According to DFT-HSE06, nitrogen incorporated on the oxygen sublattice complexed with niobium incorporated on the zirconium sublattice in monoclinic ZrO2 (charge +1, spin 1/2, on the O site with 3 Zr at a mean 2.09 Å, about C1 symmetry, nucleus: Zr with 6 O at 2.06 to 2.25 Å and 1 N at 2.19 Å, 2.19 Å from the atom with the most spin) (remark: hardly checked against measurements for such a metal; this charge is never the stable one; the isotropic part lacks core polarization) has an axial hyperfine parameter b of ⁹¹Zr (defined by A∥ = a + 2b) of -1.23 MHz. According to DD-PBE0 on HSE06 geometries, nitrogen incorporated on the oxygen sublattice complexed with silicon incorporated on the hafnium sublattice in ordered Hf0.5Zr0.5O2 (space group No. 7) (polar orthorhombic phase, Hf and Zr in alternate (001) planes, charge +2, spin 1/2, on the O site with 2 Hf and 2 Zr at a mean 2.19 Å, about C1 symmetry, nucleus: Zr with 6 O at 2.00 to 2.17 Å and 1 N at 2.39 Å, 2.39 Å from the atom with the most spin) (remark: the isotropic part lacks core polarization) has an axial hyperfine parameter b of ⁹¹Zr (defined by A∥ = a + 2b) of 0.30 MHz.